Computed values

When the surface reaction MoO2I2(ads) + AlH2(ads) → AlH2I(ads) + MoO2I(ads) on Mo(110) is calculated with harmonic transition-state theory on RPBE//rev-vdW-DF2 (remark: a bond is so stretched that an adsorbate may be little more than its pieces; no saddle, and the path may rise further), the log10 of the backward rate constant in s⁻¹ (300 °C, per site at unit coverages) is 0.4.